tetragonal ordered Cd₀.₂Mg₀.₈S₀.₄Se₀.₆ (No. 119) by r2SCAN meta-GGA (remark: without LO-TO splitting) -> ω_max(Γ) 380 cm-1
rhombohedral LaPdCuZn (No. 160) by r²SCAN+rVV10 -> E_form -0.49 eV/atom
trigonal Hf₃NbC₂Si₂ (No. 156), +4.5% uniaxial strain along [1-100] by DFT (PBEsol) -> density of electronic states g(E) within roughly 0.2 eV on either side of the Fermi level 0.414 states/eV per atom, strain energy per atom 15.50 meV/atom, uniaxial stress (tension positive) 8.307 GPa
Ge2Si3 (Imma), +2% biaxial strain in the (010) plane by r2SCAN meta-GGA -> mean atomic volume 21.7 Å3/atom
cubic Sc₆SnGeN (No. 216) by DFT (PBEsol) -> mean atomic volume 18.7 Å3/atom
rhombohedral In₅BAlP₇ (No. 160) by SG4 (remark: doubtful: it includes the strain energy of another functional's geometry) -> E_form -0.04 eV/atom
monoclinic ordered Sn₀.₅Ge₀.₅S₀.₅Se₁.₅ (No. 11), +4.5% biaxial strain in the (100) plane by optPBE-vdW -> calculated band gap 0.00 eV
orthorhombic SnSi₂ (No. 53), +1% uniaxial strain along [010] by GFN1-xTB (tight binding) -> mean atomic volume 25.0 Å3/atom